First-principles data

formula  symmetry  system  theory  remark  result
wurtzite AlN  P63mc  Zr on Al's site next to Zr on Al's site, charge -2, atom: Zr with 5 N at 2.14 to 2.73 Å and 1 Zr at 2.74 Å, part of the defect  r2SCAN ΔSCF  such values missed their lab check, which had only other elements  initial-state component of the Zr 3d XPS chemical shift, referenced to zirconium substituting for aluminum in the +1 charge state -3.78 eV
a-Hf0.5Zr0.5O2/a-SiO2 stack  -  Zr atom (bonded to 1 H at 1.94 Å and 6 O at 2.13 to 2.67 Å; bonded to the added H; 5.5 Å into the amorphous Hf0.5Zr0.5O2 from the interface) at interstitial H (charge -2; spin moment 1 μB; 4.5 Å into the amorphous Hf0.5Zr0.5O2 from the interface) in a stack  PBEsol ΔSCF on HSE06 geometries  atoms' shifts narrowly missed their lab check; one small model of the interface; includes a wider rearrangement of the stack  Zr 3d chemical shift due to initial-state effects, relative to the same atom in the defect-free system -0.68 eV; final-state (screening) contribution to the Zr 3d binding energy shift relative to the same atom in the defect-free structure -0.65 eV